DFT results

HfTiPtS$_{6}$ [#156], $\mathrm{S_{Pt}}^{×}$, relative to the pure elements, supercell of 36 atoms by rVV10 -> formation energy 2.27 eV
Nb3Mo3CN5 [P3m1], neutral C-on-N antisite (site 5 of 5), 48-atom cell, from the pure elements by PET-MAD-S 1.6 (machine-learned potential) -> formation energy 0.93 eV
MgAg2Cu [I-4m2], neutral Ag-on-Mg antisite, 36-atom cell, from the pure elements by PET-MAD-S 1.6 (machine-learned potential) -> formation energy 0.60 eV
ZrTa$_{2}$ [#227], $\mathrm{V_{Zr}}^{×}$, 24-atom host supercell, Ta-rich regime by PET-OMat-S (machine-learned potential) -> formation energy 4.26 eV